crystal  space group  system  theory  remark  lowest principal value of the defect elastic dipole, q = -1, Fermi energy at the valence-band maximum (expansion positive) [eV]  intermediate principal double-force moment of the defect (elastic dipole, positive = expansive), charge -1, Fermi level at the top of the valence band [eV]  highest principal component of the elastic dipole tensor, P_max (charge state -1, Fermi level at the valence band maximum, positive for expansion of the host) [eV]
ferroelectric orthorhombic hafnia  -  O_i-H_i pair, lowest-energy structure taken separately for each charge  DD-r²SCAN  not checked against measurements  7.3  13.5  20.1
α-quartz silica  No. 154  point defect P_Si, lowest-energy structure taken separately for each charge  DD-r²SCAN  not checked against measurements  -3.9  2.2  5.7